We ran HSE06 on a Fe-for-Ga substitution in β-gallium(III) oxide in C2/m (charge -1, spin 2, on the Ga site with 6 O at a mean 2.00 Å, about Cs symmetry, nucleus: O with 2 Ga at 1.80 to 1.89 Å and 1 Fe at 2.08 Å, 2.08 Å from the atom with the most spin, mean of 2 alike) and found that its p contribution to the site's PAW-sphere spin magnetisation is 0.031 electrons.
We ran PBEsol on r2SCAN geometries on Y dissolved in hexagonal zirconium diboride (ZrB2) in P6/mmm (rich limits set by the pure elements or spontaneous vacancies, ignoring other compounds) (remark: the same calculation in r2SCAN missed its lab check; may not be converged with the cell's size; this route is in doubt) and found that its Q (V_Zr mechanism, equilibrium, Zr-rich, from the most stable site) is 11.97 eV and its Q (V_Zr mechanism, equilibrium, B-rich, from the most stable site) is 8.73 eV.
When the reaction of H3PO4 with the tin silicate model compound SnF3-OSi(OH)3 to break the Sn–O bond under aqueous conditions (3 further explicit waters, etchant at 1 mol/L, a path on which the metal first binds the new group) is calculated with ωB97M-V/SMD//B3LYP-D4 (remark: this method missed its lab check; the change with temperature is unreliable; the metal has fewer neighbors than in many solids, so may react far more easily than its film; the metal may hold too few waters; ωB97M-V's barriers on metals are below measured ones; forms with a further bridge, which can be much lower, were left out), the Gibbs free energy barrier at 80 °C (largest rise from the reactants or any preceding minimum) is 59.1 kJ/mol, the log10 of the per-bond transition state theory rate in s⁻¹ at 80 °C in 1 M etchant is 4.1, the Gibbs free energy barrier at 160 °C (largest rise from the reactants or any preceding minimum) is 60.5 kJ/mol and the log10 of the per-bond transition state theory rate in s⁻¹ at 160 °C in 1 M etchant is 5.7.
When La migration by the vacancy mechanism in RuSi in Pm-3m (on Ru's site, paired with a vacancy of Ru) is calculated with r2SCAN, the QTAIM charge of La in the ground-state configuration is 0.82 e, the μ(La) in the lowest-energy state is 0 μ_B, the defect relaxation volume in the ground state is 15.8 Å^3, the d_min(La-Si) in the lowest-energy configuration is 2.57 Å and the d_min(La-Ru) in the lowest-energy configuration is 3.09 Å.
When the gas-phase abstraction SiH(CH3)3 + Cl → Si(CH3)3 + HCl is calculated with ωB97X-D3(BJ), the r(Si–H) of the reacting bond in the first reactant is 1.49 Å, the first-reactant Mayer bond order for the Si–H bond that undergoes reaction is 0.94 and the Si Hirshfeld charge (first reactant) is 0.36 e.
When rutile GeO2:Nb (P42/mnm) with Nb_Ge on 2.08% of Ge sites, 7.5×10²⁰ cm⁻³ (periodic array of neutral dopants, at the undoped r2SCAN lattice, no spin-orbit coupling) is calculated with r2SCAN (remark: not checked against measurements), the fraction of the conduction band edge state on niobium is 0.5 % and the Ec(minority spin) − Ec(majority spin) is 0.003 eV.
We ran HSE06 on a Nb-for-Zr substitution complexed with a Cl-for-O substitution in baddeleyite (zirconium dioxide) (charge +1, spin 1/2, on the O site with 3 Zr at a mean 2.09 Å, about C1 symmetry, nucleus: O with 1 Nb at 2.03 Å and 3 Zr at 2.16 to 2.29 Å, 2.03 Å from the atom with the most spin) and found that its oxygen-17 hyperfine interaction tensor eigenvalue closest to zero is 5.89 MHz, its ¹⁷O principal hyperfine coupling constant (middle by magnitude) is 7.27 MHz, its principal component of A(¹⁷O) with the largest absolute value is -17.6 MHz and its core-polarisation term of the isotropic ¹⁷O HFCC is 4.61 MHz.
When interstitial H near the interface of Hf0.5Zr0.5O2/SiO2 on Si(001) (3.1 Å into the amorphous Hf0.5Zr0.5O2 from interface 2, the first interface of SiO2 with Hf0.5Zr0.5O2, bonded to 1 O at charge +1, bonded to 2 Hf + 1 Zr at charge -1) is calculated with HISS (remark: one site in one model; the same calculation in HSE06 missed its lab check), the (+1/-1) charge transition level above the Si VBM is 1.38 eV.
When Ir (fcc) sigma-7 (321)[-111] symmetric tilt grain boundary with Zn solute (substituting on the most compressed Ir site, one solute atom per 0.83 nm²) is calculated with r2SCAN (remark: this method missed its lab check), the solute segregation energy, referenced to a substitutional site in bulk Ir (negative values favour segregation) is 0.16 eV.
When the aqueous cleavage of the Si-O bond of Si(CH3)(OH)2-OSi(OH)3 (a cluster model of a low-k organosilicate) by H2F3⁻ (3 further explicit waters, etchant at 1 mol/L, associative path) is calculated with r2SCAN-D4/SMD//B3LYP-D4 (remark: this method missed its lab check; in ωB97M-V/SMD it lies below a neighboring minimum, so is no barrier from that side), the ΔG of TS2 vs. separated reactants (H transfer, 25 °C) is 31.4 kJ/mol.
When the reaction Hf(N(CH3)2)2(Cp)* → Hf(N(CH3)2)2* + (Cp)* on Si-terminated HfSi(210) (axes b < c < a) is calculated with rev-vdW-DF2 (remark: this method puts whole depositions too far uphill), the reaction energy for separately adsorbed reactants and products is 0.79 eV.
When a 2-atom Ru cluster on α-cristobalite SiO2(101) with 2.4 OSiMe3 and 2.4 OH per nm² is calculated with r2SCAN+rVV10 (remark: this method missed its lab check; reactions weren't searched for, so a lower one may exist), the energy difference E(surface bonds broken) − E(lowest intact form) is -1.88 eV.
We ran LAK on r2SCAN geometries on α-Ga2O3 (R-3c) with Ta on 1.56% of the Ga sites (6.5×10²⁰ cm⁻³) (periodic array of neutral dopants, at the undoped r2SCAN lattice, site symmetry 1, no spin-orbit coupling) (remark: not checked against measurements; another form is close in energy, and other methods may prefer it; one dopant per cell can't show mixed charge states) and found that its free-electron count per dopant is 1.
When vapor-phase HCOOH addition to WOCl4 producing W(HCOO)(OH)Cl4 is calculated with PBE0-D3(BJ)//ωB97X-D3(BJ) (remark: not checked against measurements), the singlet TS enthalpy relative to isolated reactants (T = 298 K) is 44.2 kJ/mol.
When the band of the Si-N stretch of NH bonded to Hf and Si (one mode per cell) at the reacting site before the step N-Hf(NH2)(NEtMe)2* + NH3 → N-Hf(NH2)2(NEtMe)* + HNEtMe (earlier: Hf(NEtMe)4 binds at N-H and loses NEtMe as HNEtMe, then NH3 replaces the grafted group's NEtMe with NH2, releasing HNEtMe) on β-Si3N4(0001) (NH2: 6.0 nm⁻², NH: 6.0 nm⁻²) (1.5 nm² cell) is calculated with PBEsol (remark: such values missed their lab check in r2SCAN+rVV10), the harmonic frequency is 860 1/cm.
When Os on Ta's site in TaSi2 in P6222 is calculated with r2SCAN, the partial charge on osmium from Bader analysis is -1.01 e, the atomic magnetic moment of osmium is 0 μ_B, the V_rel is -5.4 Å^3, the minimum Os-Si distance is 2.57 Å and the minimum Os-Ta distance is 3.25 Å.